{"compound": "K₃WF₇", "space_group": "Cm", "method": "r2SCAN+U", "energy separation between the spin-up and spin-down valence band maxima [eV]": 2.72, "CBM offset between the two spin channels [eV]": 0.18}
{"compound": "RaSiO₂(OH)₂", "space_group": "P2₁/c", "method": "r2SCAN", "average QTAIM atomic volume of Ra [Å^3]": 28.1, "average QTAIM atomic volume of H [Å^3]": 2.0, "average QTAIM atomic volume of Si [Å^3]": 2.9, "average QTAIM atomic volume of O [Å^3]": 17.2}
{"compound": "CrNbO4", "space_group": "I-4m2", "method": "r2SCAN+U", "shortest Nb–O distance [angstrom]": 1.97, "shortest Cr–O distance [angstrom]": 1.99}
{"compound": "Cs₂RbMg₂Br₇", "space_group": "I4/mmm", "method": "r2SCAN+rVV10", "theoretical min. direct gap [eV]": 4.40}